DFT results

According to DD-PBE0 on HSE06 geometries, the (Ge_Al + Ti_Al) complex in wurtzite AlN (charge -1, spin 1/2, about Cs symmetry, nucleus: Ti with 4 N at 1.88 to 2.20 Å and 1 Ge at 2.62 Å, part of the defect and with the most spin) (remark: not checked against measurements) has a quadrupole coupling eQVzz/h of ⁴⁷Ti of -19.4 MHz. According to PBEsol on HSE06 geometries, a vanadium-on-Ti substitution in anatase TiO₂ (charge 0, spin 1/2, about Cs symmetry, nucleus: Ti with 6 O at 1.90 to 1.99 Å, 3.77 Å from the atom with the most spin, mean of 2 alike) (remark: not checked against measurements) has a quadrupole coupling eQVzz/h of ⁴⁷Ti of 7.41 MHz.